scalar-relativistic LDA run on an isolated pair of neutral H and Cl atoms, lowest electronic state found, head-on collision, by centre-of-mass energy (remark: not checked against measurements) finished: r_min at 1 eV = 0.875 Å, r_min at 3 eV = 0.835 Å, r_min at 10 eV = 0.741 Å, r_min at 30 eV = 0.603 Å, r_min at 100 eV = 0.4136 Å, r_min at 300 eV = 0.2431 Å
scalar-relativistic LDA run on isolated neutral W–Os atom pair, lowest state found, impact parameter b = 0, vs. Ecm (remark: not checked against measurements; lacks spin-orbit coupling, which matters here) finished: r_min at 1 eV = 1.633 Å, r_min at 3 eV = 1.602 Å, r_min at 10 eV = 1.521 Å, r_min at 30 eV = 1.389 Å, r_min at 100 eV = 1.188 Å
scalar-relativistic CCSD(T) run on isolated neutral K–Zr atom pair, lowest state found, impact parameter b = 0, vs. Ecm (remark: not checked against measurements) finished: r_min at 1000 eV = 0.558 Å
scalar-relativistic PBE0 run on isolated neutral Ge–La atom pair, lowest state found, impact parameter b = 0, vs. Ecm (remark: not checked against measurements) finished: r_min at 1 eV = 1.970 Å, r_min at 3 eV = 1.882 Å, r_min at 10 eV = 1.701 Å, r_min at 30 eV = 1.469 Å, r_min at 100 eV = 1.173 Å, r_min at 300 eV = 0.908 Å
scalar-relativistic MP2 run on isolated neutral B–S atom pair, lowest state found, impact parameter b = 0, vs. Ecm (remark: not checked against measurements) finished: r_min at 1000 eV = 0.2832 Å, r_min at 3000 eV = 0.1562 Å
scalar-relativistic Hartree-Fock run on an isolated pair of neutral Li and Sc atoms, lowest electronic state found, head-on collision, by centre-of-mass energy (remark: not checked against measurements) finished: r_min at 1000 eV = 0.2519 Å, r_min at 3000 eV = 0.1354 Å
scalar-relativistic CCSD(T) run on an isolated pair of neutral P and Lu atoms, lowest electronic state found, head-on collision, by centre-of-mass energy (remark: not checked against measurements) finished: r_min at 1 eV = 1.821 Å, r_min at 3 eV = 1.736 Å, r_min at 10 eV = 1.555 Å, r_min at 100 eV = 1.042 Å, r_min at 300 eV = 0.799 Å, r_min at 1000 eV = 0.566 Å
scalar-relativistic MP2 run on isolated neutral Ni–Ga atom pair, lowest state found, impact parameter b = 0, vs. Ecm (remark: not checked against measurements) finished: r_min at 30 eV = 1.216 Å, r_min at 100 eV = 0.989 Å, r_min at 300 eV = 0.772 Å
scalar-relativistic MP2 run on an isolated pair of neutral He and Xe atoms, lowest electronic state found, head-on collision, by centre-of-mass energy (remark: the same calculation in r2SCAN missed its lab check on noble gases' repulsion below 80 eV) finished: r_min at 1000 eV = 0.2928 Å, r_min at 3000 eV = 0.1684 Å
scalar-relativistic CCSD(T) run on isolated neutral He–Mg atom pair, lowest state found, impact parameter b = 0, vs. Ecm (remark: not checked against measurements) finished: r_min at 1000 eV = 0.1528 Å, r_min at 3000 eV = 0.0742 Å
scalar-relativistic MP2 run on isolated neutral S–Zn atom pair, lowest state found, impact parameter b = 0, vs. Ecm (remark: not checked against measurements) finished: r_min at 1000 eV = 0.4882 Å, r_min at 3000 eV = 0.3251 Å
scalar-relativistic r2SCAN run on isolated neutral Be–Pb atom pair, lowest state found, impact parameter b = 0, vs. Ecm (remark: not checked against measurements; lacks spin-orbit coupling, which matters here) finished: r_min at 1 eV = 1.790 Å, r_min at 3 eV = 1.654 Å, r_min at 10 eV = 1.414 Å, r_min at 30 eV = 1.136 Å, r_min at 100 eV = 0.849 Å
scalar-relativistic ωB97M-V run on isolated neutral Rb–In atom pair, lowest state found, impact parameter b = 0, vs. Ecm (remark: not checked against measurements) finished: r_min at 1 eV = 2.494 Å, r_min at 3 eV = 2.212 Å, r_min at 10 eV = 1.852 Å, r_min at 30 eV = 1.526 Å, r_min at 100 eV = 1.192 Å, r_min at 300 eV = 0.929 Å
scalar-relativistic MP2 run on an isolated pair of neutral Li and Cr atoms, lowest electronic state found, head-on collision, by centre-of-mass energy (remark: not checked against measurements; less sure, as one determinant describes the pair poorly) finished: r_min at 1 eV = 1.785 Å, r_min at 3 eV = 1.513 Å
scalar-relativistic LDA run on an isolated pair of neutral F and Al atoms, lowest electronic state found, head-on collision, by centre-of-mass energy (remark: not checked against measurements) finished: r_min at 1000 eV = 0.3219 Å, r_min at 3000 eV = 0.1914 Å
scalar-relativistic Hartree-Fock run on isolated neutral Ne–Al atom pair, lowest state found, impact parameter b = 0, vs. Ecm (remark: not checked against measurements) finished: r_min at 1000 eV = 0.3347 Å, r_min at 3000 eV = 0.2024 Å